DFT results

fluorinated monoclinic HfO2(-111) with a surface F density of 18.3 × 10¹⁴ cm⁻², surface Hf atom (bonded to 4 F and 4 O; 2.2 Å below the adsorbate-free surface's top heavy atom) beside intact adsorbed CF3COOH, coverage 0.76 per nm² | r2SCAN+rVV10 (remark: the surface is metastable, as it has a lower form; a bond of the surface opens) | distance from Hf to its nearest bonded F neighbour: 1.89 Å | max. Hf-F bond distance: 2.24 Å | distance from Hf to its nearest bonded O neighbour: 2.09 Å | max. Hf-O bond distance: 2.44 Å
Re_i in amorphous Ru37Ta37N26, relaxed from the largest voids, mean over sites | DFT-r2SCAN (remark: not checked against measurements; a learned potential made the glass) | E_sol (ref. bulk Re): 1.65 eV
all-amorphous Al2O3-on-InGa3Zn2O8 stack, O atom (bonded to 3 Al at 1.76 to 2.09 Å; 2.2 Å from the defect's centre; 3.4 Å into the amorphous Al2O3 from the interface) at an O vacancy (charge 0; 1.2 Å into the amorphous Al2O3 from the interface) in a stack | HSE06 ΔSCF (remark: atoms' shifts narrowly missed their lab check; one small model of the interface; includes a wider rearrangement of the stack; atoms move off their sites) | ΔEB(O 1s) relative to the same atom in the defect-free system: 0.47 eV
A-lanthanum(III) oxide, silicon atom occupying a lanthanum lattice site adjacent to a nitrogen atom occupying an oxygen lattice site, charge -1, spin 1/2, on the O site with 4 La at a mean 2.39 Å, about C1 symmetry, nucleus: N with 1 Si at 1.70 Å and 3 La at 2.50 to 2.58 Å, part of the defect, 4.24 Å from the atom with the most spin | r2SCAN on HSE06 geometries (remark: this charge is never the stable one; the cell is far too small for this state; in a test radical the isotropic part was over 25% off the all-electron value) | isotropic part of the nitrogen-14 hyperfine tensor: 0.41 MHz | dipolar hyperfine coupling T of ¹⁴N (A∥ = A_iso + 2T): 0.05 MHz